Simulation summary

rhombohedral Al2Ga3ScN6 [R3, #146], C atom occupying a N lattice site (CN) (site 2 of 4), 1 of 24 replaced by HSE06 hybrid DFT => computed largest spacing between adjacent energy levels near the Fermi level 2.497 eV, computed occupied-unoccupied gap 1.167 eV, total magnetization of the cell 1 μ_B, maximum local spin moment 0.426 μ_B
(101)-oriented tetragonal Pd2Pt4Mg2B surface [I4/mmm, #139], d_slab = 9.3 Å by v2-sregTM (remark: doubtful) => near-Fermi-level density of states (DOS, window half-width ≈ 0.2 eV) 0.554 states/eV per atom
trigonal In2AuNi [P-3m1, #164] by GGA-PBEsol => mean atomic volume 19 Å3/atom
BaPtAl6 [P4/mmm], neutral Al vacancy (5-fold site), 32-atom cell, from the pure elements by MACE-MPA-0 (machine-learned potential) => defect formation enthalpy ΔHf 1.2 eV